Computed values

crystal & symmetry & system & theory & remark & result \\
\hline
MgSSeZn & P3m1 & (11$\bar{2}$0) surface, d$_{slab}$ = 6.1 Å & PBE & - & surface energy 0.43 J/m² \\
In$_2$SSe & P$\bar{3}$m1 & neutral missing sulfur atom (v$_{S}$), 32-atom cell, chemical potentials of the pure elements & PET-MAD-S 1.6 (machine-learned potential) & doubtful: it includes the strain energy of another functional's geometry & formation energy 2.88 eV \\
Ge$_3$Si & P$\bar{4}$m2 & gallium at the silicon position (Ga$_{Si}$), 1 of 8 replaced & PBE & doubtful & substitution energy -0.01 eV \\
PtS$_4$Sn & C2/m & free-standing 2D crystal, thickness 1 layer & r2SCAN & - & ionization energy 6.40 eV \\
Ti4CN3 & P4/mmm & (110) surface, 10.6 Å film & PBEsol & - & mean distance to the nearest neighbour 2.062 Å; distance between the film's outermost nuclei 8.652 Å; shortest distance between two atoms 1.986 Å \\
2H-CuInO2 & P63/mmc & - & PBE0 & - & calculated widest gap near the Fermi level 2.504 eV; calculated gap between filled and empty levels 2.504 eV \\
AsGaNi$_2$ & Pmn2$_1$ & (100) surface, d$_{slab}$ = 10.4 Å & LDA & - & density of states at the Fermi level 0.493 states/eV per atom \\
Al$_8$Co$_3$ & C2/m & neutral missing cobalt atom (v$_{Co}$) (next to 11 Al and 1 Co), supercell size: 33 atoms & LDA & - & density of states within about 0.4 eV of the Fermi level 0.449 states/eV per atom \\